compound  system  theory  remark  base-10 logarithm of the reaction probability per incident gas molecule at 300 °C, if not blocked by the layer
reaction NH3* → NH2* + H* on Ru(0001) precovered with 2.0 tmm per nm²  1.02 nm² cell, tmm: trimethylenemethane  harmonic transition-state theory on r²SCAN+rVV10//rev-vdW-DF2  the same calculation in rev-vdW-DF2 missed its lab check on clean surfaces' barriers; any barrier to entering the layer is left out  -3.6
the reaction MoCl4* → MoCl3* + Cl* on Mo(110) precovered with 7.1 NH per nm²  1.12 nm² cell  harmonic transition-state theory on rev-vdW-DF2  this method missed its lab check on clean surfaces' barriers; the layer has a lower arrangement that the search missed; the barrier may be far too high, as the path may not begin at the reactant's lowest pose; the layer rearranges into a higher form than its reference, and a lower one may exist; the search may have missed a lower arrangement of the layer; may be too fast, as any rise to the separated fragments isn't counted  0.0